Computed values

Ag2MgSn2Cl8 (C2/m) was studied in HSE06 with spin-orbit coupling where it matters, averaged at 300 K, over all directions, where its HSE06 mean hole effective mass mh* equals 2.40 m_0.
Within HSE06 with spin-orbit coupling where it matters, averaged at 300 K, over all directions, MgBeTe2 (Pna21) (carriers: holes) is found to have a HSE06 mean hole effective mass mh* of 0.63 m_0.
Within HSE06 with spin-orbit coupling where it matters, averaged at 300 K, over all directions, GaAlAs2 (P63mc) is found to have a HSE06 mean hole effective mass mh* of 0.53 m_0.
Within HSE06 with spin-orbit coupling where it matters, averaged at 300 K, over all directions, InAlS2 (C2/c) (carriers: holes) is found to have a HSE06 mean hole effective mass mh* of 0.92 m_0.
AgZnInTe3 (Cm) was studied in HSE06 with spin-orbit coupling where it matters, averaged at 300 K, over all directions, where its HSE06 mean hole effective mass mh* equals 0.32 m_0.
Within HSE06 with spin-orbit coupling where it matters, averaged at 300 K, over all directions, SrMg2As2 (P-3m1) is found to have a HSE06 mean hole effective mass mh* of 0.59 m_0.
Ag2HgSnTe2S2 (C2) was studied in HSE06 with spin-orbit coupling where it matters, averaged at 300 K, over all directions, where its HSE06 mean hole effective mass mh* equals 0.51 m_0.
TmAuS2 (R-3m) was studied in HSE06 with spin-orbit coupling where it matters, averaged at 300 K, over all directions (remark: without spin-orbit coupling), where its HSE06 mean hole effective mass mh* equals 0.55 m_0.